DFT results

Calculations on CsPSSe2 (Immm, #71) (-1.6% strain applied along the [100] axis) with DFT (PBEsol) yield a cell volume per atom of 31.4 Å3/atom. With DFT (r2SCAN), we obtain for PbSiGe6 (I-4, #82) (+1% (001) biaxial strain) a cell volume per atom of 24.6 Å3/atom.